Computed values

Q: What does r²SCAN + spin-orbit coupling give for ordered Na1.5Li0.5Te (P-4m2)?
A: The spin splitting ΔE_VB is 0.00 meV and the SOC-induced conduction-band spin splitting is 0.00 meV.

Q: What does r²SCAN + spin-orbit coupling give for C15H11IO2S (P-1)?
A: The spin splitting ΔE_VB is 0.00 meV, the valence-band spin-splitting coefficient α is 0.00 eV Å, the SOC-induced conduction-band spin splitting is 0.00 meV and the k-linear conduction-band spin-splitting coefficient is 0.00 eV Å.

Q: What does r²SCAN + spin-orbit coupling give for KSeO2Cl (P21/m)?
A: The spin splitting ΔE_VB is 0.00 meV, the valence-band spin-splitting coefficient α is 0.00 eV Å, the SOC-induced conduction-band spin splitting is 0.00 meV and the k-linear conduction-band spin-splitting coefficient is 0.00 eV Å.

Q: What does r²SCAN + spin-orbit coupling give for CaTi(PO4)2 (C2/m)?
A: The spin splitting ΔE_VB is 0.00 meV, the valence-band spin-splitting coefficient α is 0.00 eV Å, the SOC-induced conduction-band spin splitting is 0.00 meV and the k-linear conduction-band spin-splitting coefficient is 0.00 eV Å.

Task: estimate the r²SCAN + spin-orbit coupling result for Rb4SrF6 (R-3c).
Answer: spin splitting ΔE_VB 0.00 meV, valence-band spin-splitting coefficient α 0.00 eV Å, SOC-induced conduction-band spin splitting 0.00 meV and k-linear conduction-band spin-splitting coefficient 0.00 eV Å

Task: estimate the r²SCAN + spin-orbit coupling result for ordered Mg0.5Cd0.5S (R3m).
Answer: spin splitting ΔE_VB 0.00 meV and SOC-induced conduction-band spin splitting 0.00 meV

Q: What does r²SCAN + spin-orbit coupling give for Sr6MgW4O18 (strontium magnesium tungsten oxide) (P1)?
A: The spin splitting ΔE_VB is 13 meV, the Δ_SO (conduction band) is 0.20 eV, the SOC-induced conduction-band spin splitting is 19 meV and the k-linear conduction-band spin-splitting coefficient is 0.10 eV Å.

Task: estimate the r²SCAN + spin-orbit coupling result for Ca2AsI (R-3m).
Answer: spin splitting ΔE_VB 0.00 meV, valence-band spin-splitting coefficient α 0.00 eV Å, SOC-induced conduction-band spin splitting 0.00 meV and k-linear conduction-band spin-splitting coefficient 0.00 eV Å

Task: estimate the r²SCAN + spin-orbit coupling result for Rb2GeF4 (Cmcm).
Answer: spin splitting ΔE_VB 0.00 meV, valence-band spin-splitting coefficient α 0.00 eV Å, SOC-induced conduction-band spin splitting 0.00 meV and k-linear conduction-band spin-splitting coefficient 0.00 eV Å

Task: estimate the r²SCAN + spin-orbit coupling result for K4SnBr6 (potassium tin bromide) (R-3c).
Answer: spin splitting ΔE_VB 0.00 meV, valence-band spin-splitting coefficient α 0.00 eV Å, SOC-induced conduction-band spin splitting 0.00 meV and k-linear conduction-band spin-splitting coefficient 0.00 eV Å

Task: estimate the r²SCAN + spin-orbit coupling result for C6H5K2NaO7 (P-1).
Answer: spin splitting ΔE_VB 0.00 meV, valence-band spin-splitting coefficient α 0.00 eV Å, SOC-induced conduction-band spin splitting 0.00 meV and k-linear conduction-band spin-splitting coefficient 0.00 eV Å

Task: estimate the r²SCAN + spin-orbit coupling result for CsRbSiTe2Se (C2/m).
Answer: spin splitting ΔE_VB 0.00 meV, valence-band spin-splitting coefficient α 0.00 eV Å, SOC-induced conduction-band spin splitting 0.00 meV and k-linear conduction-band spin-splitting coefficient 0.00 eV Å

Task: estimate the r²SCAN + spin-orbit coupling result for NaCa2RhO4 (sodium calcium rhodium oxide) (Cmmm).
Answer: spin splitting ΔE_VB 0.00 meV, valence-band spin-splitting coefficient α 0.00 eV Å, SOC-induced conduction-band spin splitting 0.00 meV and k-linear conduction-band spin-splitting coefficient 0.00 eV Å

Task: estimate the r²SCAN + spin-orbit coupling result for Na5LiBr6 (sodium lithium bromide) (C2/m).
Answer: spin splitting ΔE_VB 0.00 meV, valence-band spin-splitting coefficient α 0.00 eV Å, SOC-induced conduction-band spin splitting 0.00 meV and k-linear conduction-band spin-splitting coefficient 0.00 eV Å

Task: estimate the r²SCAN + spin-orbit coupling result for Sr8P5F (I-4).
Answer: spin splitting ΔE_VB 0.00 meV and SOC-induced conduction-band spin splitting 0.00 meV

Q: What does r²SCAN + spin-orbit coupling give for NiN2S2 (C2/m)?
A: The spin splitting ΔE_VB is 0.00 meV, the valence-band spin-splitting coefficient α is 0.00 eV Å, the SOC-induced conduction-band spin splitting is 0.00 meV and the k-linear conduction-band spin-splitting coefficient is 0.00 eV Å.

Task: estimate the r²SCAN + spin-orbit coupling result for GaPaI6 (gallium protactinium iodide) (C2/m).
Answer: spin splitting ΔE_VB 0.00 meV, valence-band spin-splitting coefficient α 0.00 eV Å, SOC-induced conduction-band spin splitting 0.00 meV and k-linear conduction-band spin-splitting coefficient 0.00 eV Å

Task: estimate the r²SCAN + spin-orbit coupling result for C6H10N20O6 (P-1).
Answer: spin splitting ΔE_VB 0.00 meV, valence-band spin-splitting coefficient α 0.00 eV Å, SOC-induced conduction-band spin splitting 0.00 meV and k-linear conduction-band spin-splitting coefficient 0.00 eV Å

Task: estimate the r²SCAN + spin-orbit coupling result for SrCu2SiS4 (I222).
Answer: spin splitting ΔE_VB 0.00 meV, valence-band spin-splitting coefficient α 0.06 eV Å and SOC-induced conduction-band spin splitting 0.00 meV

Task: estimate the r²SCAN + spin-orbit coupling result for Rb3KCu2P2 (rubidium potassium copper phosphide) (Pm).
Answer: spin splitting ΔE_VB 0.00 meV and SOC-induced conduction-band spin splitting 0.00 meV

Q: What does r²SCAN + spin-orbit coupling give for C23H40N2O5 (P1)?
A: The spin splitting ΔE_VB is 0.00 meV and the SOC-induced conduction-band spin splitting is 0.00 meV.

Q: What does r²SCAN + spin-orbit coupling give for KTiPSe5 (C2/m)?
A: The spin splitting ΔE_VB is 0.00 meV, the valence-band spin-splitting coefficient α is 0.00 eV Å, the SOC-induced conduction-band spin splitting is 0.00 meV and the k-linear conduction-band spin-splitting coefficient is 0.00 eV Å.

Task: estimate the r²SCAN + spin-orbit coupling result for KAgBiCl5 (potassium silver bismuth chloride) (C2/c).
Answer: spin splitting ΔE_VB 0.00 meV, valence-band spin-splitting coefficient α 0.00 eV Å, SOC-induced conduction-band spin splitting 0.00 meV and k-linear conduction-band spin-splitting coefficient 0.00 eV Å

Q: What does r²SCAN + spin-orbit coupling give for Rb2KAlAs2 (rubidium potassium aluminum arsenide) (Ibam)?
A: The spin splitting ΔE_VB is 0.00 meV, the valence-band spin-splitting coefficient α is 0.00 eV Å, the SOC-induced conduction-band spin splitting is 0.00 meV and the k-linear conduction-band spin-splitting coefficient is 0.00 eV Å.